Calculated properties

With MACE-MPA-0 (machine-learned potential), we obtain for a neutral Ru-on-P antisite (6-fold site) in ScRu6P4 (scandium ruthenium phosphide) in P-6m2 (33-site supercell, all Δμ = 0 relative to the elemental phases) a formation energy of 3.1 eV.
With DFT (PBEsol), we obtain for a neutral vacant Fe site in Fe3Sn7 intermetallic in Im-3m (Sn-rich environment, 40 atoms per supercell) a formation energy of 0.2 eV.
With HSE06 hybrid DFT, we obtain for a neutral vacant Sn site in Ge1 O5 Sn1 Sr1 in C2/c (32-site supercell, all Δμ = 0 relative to the elemental phases) (remark: doubtful: it includes the strain energy of another functional's geometry) a formation energy of 12.6 eV.
With r2SCAN+D3(BJ)-ATM, we obtain for a neutral vacant Ge site (site 1 of 7) in Ge7 Si2 Sn7 in P3m1 (48-site supercell, all Δμ = 0 relative to the elemental phases) (remark: doubtful) a formation energy of 2.1 eV.